Relaxed structures from a DFT study of Si on Ga's site at the P core of the 90° Shockley partial in GaP (F-43m)

They can include metastable forms and reference structures, such as a clean host or a free molecule. Learned potentials proposed many of the starting structures, and made any amorphous part.

The defect in the dipole's cell (Ga287P288Si, charge -2, net moment 1 μB), relaxed in r2SCAN:
576
Lattice="18.8726 -18.9398 0.0166 21.1277 18.9398 -0.0294 0 0 15.4207" pbc="T T T"
P 19.64 -16.177 0.015
Ga 21.841 -15.377 0.017
P 15.055 -13.036 0.012
P 21.747 -13.013 0.011
Ga 17.286 -12.236 0.013
P 10.555 -9.886 0.017
P 17.27 -9.866 0.01
P 23.919 -9.837 0.004
Ga 19.502 -9.075 0.009
P 19.545 -6.71 0.009
P 26.153 -6.719 0.004
Ga 28.366 -5.966 0.019
Ga 8.271 -5.879 0.016
Ga 15.1 -5.909 0.003
Ga 21.773 -5.912 0.006
P 21.898 -3.551 0.004
P 28.431 -3.623 0.022
P 34.82 -3.635 0.002
P 8.183 -3.516 0.016
P 15.23 -3.545 0
Ga 3.664 -2.752 0.015
Ga 17.499 -2.759 0.005
Ga 24.129 -2.747 -0.003
P 17.826 -0.408 0.006
P 24.385 -0.392 -0.001
Ga 1.072 0.398 0.02
Ga 20.056 0.405 -0.006
P 27.025 2.744 0.007
P 34.045 2.662 -0.004
P 20.327 2.761 0.002
P 13.812 2.891 -0.005
Ga 29.35 3.45 0.044
Ga 36.259 3.531 -0.015
Ga 16.004 3.611 0.003
Ga 22.568 3.563 0.004
P 29.407 5.849 0.02
P 22.68 5.925 0.001
P 16.074 5.953 0.005
Ga 31.664 6.645 -0.006
Ga 18.28 6.726 -0.002
Ga 24.921 6.711 0.006
P 11.67 9.063 -0.015
P 18.299 9.077 -0.002
P 24.955 9.077 -0.001
Ga 13.875 9.841 0.01
Ga 20.509 9.872 -0.007
Ga 27.195 9.864 0.005
P 13.848 12.188 0.034
P 20.47 12.229 -0.012
P 27.17 12.235 -0.007
Ga 16.049 12.972 -0.005
Ga 22.684 13.024 -0.013
P 22.578 15.382 -0.021
Ga 18.114 16.161 -0.02
Ga 30.618 -2.829 0.099
P 3.319 -0.397 0.071
Ga 7.6 0.395 0.051
Ga 13.389 0.591 0.238
P 31.018 -0.556 0.267
Ga 11.165 0.589 1.298
P 11.777 -3.432 1.792
P 33.369 -0.495 1.833
P 10.552 2.836 1.828
P 16.314 -16.18 1.933
Ga 18.526 -15.377 1.941
P 18.423 -13.015 1.938
P 25.043 -12.974 1.916
Ga 13.9 -12.273 1.941
Ga 20.639 -12.226 1.937
P 13.907 -9.879 1.935
P 20.611 -9.863 1.935
P 27.223 -9.849 1.916
Ga 16.15 -9.077 1.94
Ga 22.825 -9.065 1.934
Ga 29.445 -9.12 1.926
Ga 9.443 -9.041 1.947
P 29.444 -6.79 1.929
P 16.196 -6.701 1.944
P 22.857 -6.708 1.933
P 9.455 -6.639 1.938
Ga 18.443 -5.917 1.94
Ga 25.074 -5.928 1.93
Ga 11.714 -5.821 1.875
P 18.572 -3.552 1.946
P 25.166 -3.572 1.927
Ga 27.378 -2.799 1.93
Ga 33.772 -2.783 1.935
Ga 14.128 -2.7 1.909
Ga 20.821 -2.749 1.935
P 21.088 -0.392 1.945
P 27.622 -0.445 1.886
Ga 23.328 0.418 1.927
Ga 37.798 0.4 1.905
P 4.074 2.767 1.926
P 17.038 2.76 1.931
P 23.665 2.768 1.936
Ga 32.832 3.382 1.923
Ga 25.945 3.545 1.946
Ga 6.242 3.617 1.893
Ga 19.251 3.558 1.934
Ga 12.714 3.677 1.9
P 32.786 5.808 1.918
P 19.359 5.919 1.928
P 26.039 5.916 1.937
P 12.763 6.005 1.924
Ga 14.977 6.73 1.927
Ga 21.579 6.72 1.929
Ga 8.369 6.752 1.876
P 14.984 9.073 1.933
P 21.615 9.083 1.924
P 28.334 9.063 1.933
Ga 17.191 9.853 1.926
Ga 23.841 9.879 1.925
P 17.155 12.199 1.922
P 23.816 12.244 1.919
Ga 19.35 13.009 1.915
Ga 26.046 13.048 1.923
P 19.243 15.362 1.902
Ga 21.433 16.17 1.904
P 21.15 18.532 1.913
Ga 31.631 -5.984 1.999
P 4.833 -3.526 1.951
Ga 7.065 -2.682 1.982
P 14.635 -0.383 1.982
Ga 4.462 0.411 1.984
Ga 16.831 0.396 1.959
P 30.475 2.617 1.996
Ga 28.307 6.667 1.955
P 31.605 -3.65 2.059
P 6.748 -0.325 2.103
Ga 29.87 0.283 2.128
P 11.318 -0.348 3.525
Ga 34.476 0.367 3.692
Ga 26.119 -9.101 3.848
P 12.817 -6.638 3.836
P 28.344 -3.755 3.837
Ga 10.761 -2.643 3.771
P 36.742 -0.408 3.822
Ga 26.602 0.38 3.79
P 34.076 2.72 3.838
P 13.739 2.769 3.817
P 7.282 2.894 3.843
Ga 36.299 3.549 3.83
Ga 9.478 3.665 3.773
P 9.468 6.005 3.797
Ga 31.679 6.659 3.847
Ga 11.673 6.757 3.849
P 18.286 9.055 3.85
Ga 20.496 9.861 3.85
P 20.463 12.219 3.843
P 27.225 12.292 3.845
Ga 16.059 12.984 3.85
Ga 22.674 13.017 3.843
P 22.561 15.374 3.836
Ga 18.147 16.174 3.831
P 19.648 -16.174 3.87
Ga 21.851 -15.376 3.873
P 15.074 -13.023 3.865
P 21.745 -13.017 3.865
Ga 17.301 -12.229 3.865
Ga 23.948 -12.223 3.858
P 10.56 -9.876 3.871
P 17.281 -9.863 3.864
P 23.911 -9.87 3.859
Ga 19.509 -9.074 3.863
Ga 12.793 -9.035 3.854
P 26.123 -6.763 3.855
P 19.552 -6.71 3.863
Ga 28.343 -6.069 3.851
Ga 15.083 -5.877 3.871
Ga 21.777 -5.911 3.861
Ga 8.344 -5.775 3.872
P 21.899 -3.552 3.861
P 34.858 -3.612 3.851
P 15.183 -3.505 3.881
P 8.365 -3.359 3.877
Ga 3.641 -2.76 3.867
Ga 24.125 -2.756 3.854
Ga 17.475 -2.741 3.875
P 3.322 -0.4 3.87
P 17.806 -0.391 3.932
P 24.381 -0.4 3.854
Ga 1.096 0.406 3.853
Ga 13.527 0.388 3.892
Ga 20.051 0.407 3.898
P 27.066 2.717 3.874
P 20.333 2.764 3.864
Ga 29.416 3.429 3.93
Ga 15.947 3.549 3.851
Ga 22.573 3.568 3.862
P 29.427 5.836 3.896
P 16.042 5.911 3.853
P 22.688 5.934 3.856
Ga 18.256 6.699 3.853
Ga 24.931 6.728 3.858
P 11.669 9.091 3.853
P 24.975 9.101 3.851
Ga 13.887 9.83 3.864
Ga 27.222 9.902 3.853
P 13.873 12.165 3.881
Ga 30.473 -2.902 4.01
Ga 7.736 0.588 4.103
P 29.915 -0.602 4.508
Ga 9.953 0.583 5.167
P 27.87 -0.584 5.522
P 33.531 -0.446 5.647
Ga 27.377 -2.884 5.749
Ga 37.808 0.406 5.744
P 10.521 2.832 5.684
Ga 8.373 6.744 5.741
P 16.313 -16.176 5.798
Ga 18.53 -15.379 5.801
P 18.424 -13.015 5.797
P 25.04 -12.973 5.8
Ga 13.947 -12.222 5.791
Ga 20.641 -12.227 5.796
P 20.611 -9.863 5.793
P 27.224 -9.851 5.777
P 13.929 -9.844 5.781
Ga 16.169 -9.062 5.79
Ga 22.825 -9.068 5.786
Ga 29.439 -9.102 5.798
Ga 9.444 -9.039 5.798
P 29.44 -6.766 5.801
P 16.213 -6.695 5.786
P 22.857 -6.711 5.789
P 9.454 -6.639 5.798
Ga 31.65 -6.027 5.826
Ga 18.458 -5.912 5.792
Ga 25.075 -5.943 5.784
Ga 11.711 -5.822 5.783
P 4.811 -3.55 5.787
P 18.592 -3.552 5.791
P 25.16 -3.59 5.786
P 11.764 -3.429 5.782
Ga 33.761 -2.81 5.759
Ga 7.028 -2.697 5.786
Ga 14.085 -2.678 5.83
Ga 20.842 -2.749 5.796
P 21.149 -0.396 5.805
Ga 4.307 0.403 5.83
Ga 16.669 0.406 5.849
Ga 23.382 0.419 5.795
P 4.065 2.772 5.79
P 17.013 2.76 5.787
P 23.676 2.773 5.788
Ga 32.941 3.527 5.786
Ga 6.243 3.618 5.793
Ga 12.722 3.586 5.752
Ga 19.239 3.551 5.784
Ga 25.949 3.551 5.775
P 12.751 5.942 5.764
P 19.351 5.914 5.781
P 26.042 5.921 5.784
P 32.845 5.902 5.777
Ga 14.961 6.705 5.781
Ga 21.574 6.715 5.779
Ga 28.305 6.686 5.799
P 14.98 9.052 5.789
P 21.611 9.077 5.776
P 28.333 9.075 5.784
Ga 17.189 9.838 5.776
Ga 23.837 9.871 5.776
P 17.162 12.187 5.768
P 23.808 12.233 5.77
Ga 19.355 13.01 5.771
Ga 26.036 13.031 5.766
P 19.25 15.367 5.764
Ga 21.443 16.178 5.769
P 21.181 18.544 5.766
P 31.628 -3.694 5.879
P 6.494 -0.38 5.861
P 30.7 2.686 5.872
P 14.378 -0.324 5.952
Ga 31.363 0.383 6.068
P 9.802 -0.371 7.374
Ga 10.408 -2.666 7.62
Ga 26.879 0.392 7.619
Ga 34.556 0.351 7.578
Ga 9.493 3.636 7.629
P 19.645 -16.172 7.735
Ga 21.846 -15.373 7.732
P 15.072 -13.018 7.726
P 21.751 -13.008 7.725
Ga 17.302 -12.224 7.727
Ga 23.946 -12.18 7.716
P 10.562 -9.866 7.73
P 17.281 -9.855 7.723
P 23.926 -9.829 7.715
Ga 12.804 -9.057 7.713
Ga 19.512 -9.067 7.722
Ga 26.142 -9.057 7.704
P 12.846 -6.675 7.692
P 19.557 -6.701 7.723
P 26.17 -6.703 7.714
Ga 8.271 -5.878 7.727
Ga 15.105 -5.902 7.717
Ga 21.788 -5.905 7.721
Ga 28.388 -5.943 7.723
P 28.457 -3.58 7.72
P 34.837 -3.643 7.689
P 8.183 -3.515 7.727
P 15.234 -3.54 7.713
P 21.927 -3.541 7.725
Ga 3.669 -2.751 7.73
Ga 17.505 -2.753 7.72
Ga 24.168 -2.742 7.721
P 17.834 -0.403 7.721
P 24.56 -0.396 7.654
P 36.774 -0.419 7.677
Ga 20.067 0.406 7.714
P 27.114 2.743 7.674
P 34.081 2.701 7.712
P 7.334 2.782 7.699
P 20.328 2.764 7.712
P 13.809 2.891 7.706
Ga 15.999 3.614 7.713
Ga 22.569 3.566 7.707
Ga 36.302 3.552 7.707
P 22.679 5.928 7.708
P 29.434 5.857 7.721
P 9.462 5.979 7.664
P 16.071 5.955 7.711
Ga 11.672 6.726 7.691
Ga 18.277 6.727 7.708
Ga 24.921 6.712 7.708
Ga 31.682 6.674 7.708
P 11.668 9.066 7.701
P 18.299 9.077 7.706
P 24.956 9.078 7.705
Ga 13.883 9.817 7.72
Ga 20.508 9.873 7.704
Ga 27.195 9.869 7.708
P 13.864 12.159 7.741
P 20.474 12.229 7.7
P 27.17 12.239 7.7
Ga 16.062 12.955 7.692
Ga 22.687 13.025 7.7
P 22.583 15.383 7.696
Ga 18.132 16.154 7.691
P 3.329 -0.395 7.794
Ga 1.088 0.404 7.752
Ga 7.601 0.396 7.764
Ga 29.438 3.457 7.758
Ga 30.681 -2.875 7.859
Ga 13.384 0.592 7.95
P 31.32 -0.602 8.265
Ga 11.163 0.589 9.01
P 33.333 -0.588 9.343
P 11.777 -3.43 9.503
P 10.55 2.835 9.54
P 25.043 -12.971 9.629
P 13.91 -9.876 9.647
P 20.619 -9.857 9.648
P 27.219 -9.845 9.63
Ga 22.835 -9.054 9.647
Ga 29.436 -9.12 9.644
P 22.877 -6.695 9.647
Ga 25.097 -5.909 9.642
Ga 11.715 -5.819 9.588
Ga 33.772 -2.893 9.633
Ga 14.127 -2.698 9.619
Ga 20.839 -2.742 9.647
P 21.158 -0.389 9.633
P 27.751 -0.42 9.628
Ga 23.435 0.41 9.599
Ga 37.763 0.401 9.63
P 4.076 2.769 9.641
P 17.037 2.764 9.639
P 23.686 2.767 9.621
Ga 32.824 3.395 9.643
Ga 25.964 3.531 9.619
Ga 6.243 3.619 9.607
Ga 19.251 3.561 9.641
Ga 12.713 3.675 9.611
P 32.79 5.815 9.63
P 19.358 5.922 9.637
P 26.048 5.907 9.625
P 12.763 6.002 9.634
Ga 14.98 6.719 9.639
Ga 21.579 6.72 9.637
Ga 28.306 6.684 9.644
Ga 8.368 6.754 9.589
P 14.989 9.059 9.645
P 21.615 9.083 9.634
P 28.333 9.074 9.633
Ga 17.194 9.847 9.634
Ga 23.842 9.878 9.633
P 17.159 12.194 9.628
P 23.817 12.243 9.63
Ga 19.354 13.006 9.627
Ga 26.047 13.047 9.633
P 19.247 15.361 9.617
Ga 21.436 16.173 9.618
P 21.126 18.533 9.627
P 16.314 -16.178 9.662
Ga 18.53 -15.375 9.662
P 18.425 -13.013 9.655
Ga 13.904 -12.27 9.655
Ga 20.642 -12.22 9.652
Ga 16.153 -9.074 9.653
Ga 9.444 -9.036 9.662
P 29.428 -6.782 9.65
P 16.202 -6.698 9.656
P 9.456 -6.636 9.65
Ga 31.642 -6.093 9.715
Ga 18.45 -5.912 9.652
P 4.835 -3.527 9.664
P 18.585 -3.546 9.657
P 25.226 -3.549 9.656
Ga 27.449 -2.765 9.654
Ga 7.067 -2.682 9.695
P 14.634 -0.382 9.691
Ga 4.467 0.412 9.703
Ga 16.828 0.399 9.667
P 30.476 2.641 9.733
P 31.605 -3.758 9.823
P 6.752 -0.325 9.818
Ga 29.975 0.297 9.929
P 11.317 -0.348 11.236
P 12.816 -6.642 11.548
Ga 10.76 -2.643 11.483
P 36.618 -0.424 11.493
Ga 34.28 0.296 11.548
P 13.741 2.768 11.527
Ga 9.479 3.663 11.485
P 9.467 6.003 11.508
P 22.56 15.373 11.549
Ga 18.135 16.17 11.537
P 19.651 -16.172 11.585
Ga 21.854 -15.37 11.586
P 15.049 -13.051 11.579
P 21.751 -13.009 11.578
Ga 17.283 -12.244 11.581
Ga 23.955 -12.208 11.571
P 10.559 -9.884 11.584
P 17.274 -9.874 11.576
P 23.927 -9.849 11.572
Ga 19.505 -9.077 11.575
Ga 26.138 -9.066 11.563
Ga 12.789 -9.041 11.569
P 19.556 -6.711 11.573
P 26.158 -6.712 11.573
Ga 28.381 -5.992 11.586
Ga 15.082 -5.879 11.581
Ga 21.784 -5.905 11.572
Ga 8.344 -5.776 11.584
P 28.477 -3.627 11.597
P 34.854 -3.631 11.57
P 15.183 -3.507 11.589
P 21.92 -3.545 11.57
P 8.366 -3.36 11.589
Ga 3.64 -2.761 11.579
Ga 17.475 -2.74 11.579
Ga 24.152 -2.74 11.573
P 3.311 -0.402 11.58
P 17.82 -0.39 11.627
P 24.441 -0.388 11.558
Ga 1.079 0.403 11.566
Ga 13.527 0.388 11.601
Ga 20.072 0.405 11.578
Ga 26.686 0.409 11.564
P 34.017 2.667 11.556
P 20.34 2.763 11.563
P 27.04 2.755 11.572
P 7.284 2.893 11.554
Ga 15.948 3.549 11.562
Ga 29.349 3.497 11.634
Ga 36.257 3.514 11.553
Ga 22.583 3.561 11.556
P 16.044 5.91 11.568
P 22.692 5.928 11.558
P 29.406 5.879 11.588
Ga 31.671 6.648 11.566
Ga 18.257 6.7 11.565
Ga 24.936 6.717 11.556
Ga 11.672 6.751 11.559
P 11.667 9.085 11.563
P 18.286 9.057 11.563
P 24.977 9.093 11.556
Ga 13.893 9.798 11.582
Ga 20.497 9.86 11.561
Ga 27.221 9.901 11.561
P 13.883 12.127 11.606
P 20.461 12.218 11.557
P 27.225 12.291 11.555
Ga 16.062 12.966 11.558
Ga 22.674 13.015 11.555
Si 30.603 -2.868 11.675
P 30.988 -0.69 11.774
Ga 7.739 0.587 11.815
Ga 9.954 0.583 12.879
Ga 37.725 0.38 13.442
P 10.524 2.831 13.395
Ga 8.371 6.743 13.45
P 16.292 -16.192 13.505
Ga 18.512 -15.389 13.508
P 18.416 -13.023 13.507
P 25.04 -12.973 13.509
Ga 13.892 -12.281 13.504
Ga 20.635 -12.228 13.505
P 13.905 -9.886 13.491
P 20.612 -9.863 13.503
P 27.222 -9.851 13.488
Ga 16.148 -9.086 13.5
Ga 22.828 -9.058 13.496
Ga 29.436 -9.109 13.505
Ga 9.443 -9.044 13.51
P 29.432 -6.774 13.517
P 16.202 -6.713 13.494
P 22.867 -6.699 13.499
P 9.454 -6.643 13.509
Ga 31.635 -6.034 13.525
Ga 18.448 -5.922 13.498
Ga 25.087 -5.91 13.501
Ga 11.71 -5.825 13.493
P 31.609 -3.697 13.524
P 4.81 -3.554 13.497
P 18.582 -3.559 13.494
P 25.209 -3.553 13.495
P 11.764 -3.431 13.491
Ga 20.831 -2.754 13.493
Ga 27.427 -2.753 13.529
Ga 33.786 -2.785 13.486
Ga 7.027 -2.698 13.497
Ga 14.085 -2.679 13.538
P 33.386 -0.512 13.518
P 21.134 -0.4 13.497
P 27.712 -0.414 13.504
Ga 4.305 0.401 13.535
Ga 16.677 0.404 13.549
Ga 23.362 0.419 13.481
P 30.463 2.608 13.539
P 4.068 2.771 13.499
P 17.018 2.758 13.495
P 23.662 2.773 13.494
Ga 32.802 3.362 13.507
Ga 19.246 3.547 13.489
Ga 6.244 3.618 13.502
Ga 12.724 3.583 13.462
Ga 25.927 3.56 13.499
P 32.783 5.795 13.488
P 12.753 5.939 13.474
P 19.355 5.912 13.49
P 26.033 5.927 13.495
Ga 14.964 6.701 13.498
Ga 21.58 6.709 13.487
Ga 28.294 6.694 13.514
P 14.982 9.048 13.512
P 21.613 9.072 13.486
P 28.328 9.08 13.496
Ga 17.188 9.842 13.49
Ga 23.84 9.864 13.484
P 17.154 12.192 13.489
P 23.809 12.228 13.479
Ga 19.348 13.013 13.482
Ga 26.036 13.027 13.478
P 19.238 15.37 13.474
Ga 21.43 16.179 13.475
P 21.13 18.541 13.459
P 6.492 -0.381 13.569
P 14.383 -0.325 13.657
Ga 30.018 0.227 13.696
P 9.802 -0.372 15.085
Ga 10.408 -2.667 15.33
Ga 9.494 3.636 15.338
Ga 23.941 -12.186 15.425
Ga 12.794 -9.07 15.42
Ga 26.133 -9.067 15.415
P 12.842 -6.686 15.4
P 36.752 -0.422 15.407
Ga 34.495 0.297 15.386
Ga 26.62 0.404 15.386
P 7.335 2.781 15.408
P 9.463 5.978 15.372
Ga 11.674 6.725 15.398
